DFT results

Formula  Case  Theory  Remark  Result
electron-impact fragmentation of TaHCl3 gas into the cation TaCl3⁺ and the atomic anion H⁻  -  CCSD(T)//ωB97X-D3(BJ)  not checked against measurements  thermochemical threshold energy at 0 K 9.66 eV
Mo(110) (clean surface)  O atom (bonded to H and C, and to Mo of the surface) of intact adsorbed HCOOH, at a coverage of 0.89/nm²  RPBE ΔSCF on r2SCAN+rVV10 geometries  not checked against measurements  core-level O 1s binding-energy shift (relative to O bonded to H and C in gaseous HCOOH, after adding the adsorbate-free surface's work function) -3.05 eV
HfO2/SiO2 on Si0.5Ge0.5(001) strained to Si  Si atom (bonded to 1 H at 1.48 Å, 1 O at 1.66 Å, 1 Si at 2.32 Å and 1 Ge at 2.34 Å; 0.7 Å into the Si0.5Ge0.5 from the Si0.5Ge0.5/SiO2 interface at the channel's upper face) in a stack  HSE06 ΔSCF  atoms' shifts narrowly missed their lab check; one small model of the interface; the alloy is an ordered stand-in; the frozen core made Si's shifts 12% too large in test molecules  core-level Si 2p binding-energy shift (relative to the mean line inside the Si0.5Ge0.5) 0.94 eV
a-Al2O3 (7.2 OH/nm²)  reaction O-H* + MoO2Cl2 → O-MoO2Cl* + HCl at a full inhibitor layer of butylamine (bound by BuNH2 + OH* → C4H10N* + H2O; 3.6 per nm²), less one molecule per cell,, 10 Pa gas pressure, 1.11 nm² cell  transition-state theory on optB88-vdW//r2SCAN+rVV10  not checked against measurements; an unconfirmed saddle; one patch of a glass that a learned potential made; the separated products may be too high; the slab has a lower form; with estimated vibrations  log10 of the net rate per site in s⁻¹, ignoring competing reactions (250 °C) 4.1; log10 of the net rate per site in s⁻¹, ignoring competing reactions (400 °C) 3.4; log10 of the net rate per site in s⁻¹, ignoring competing reactions (550 °C) 2.7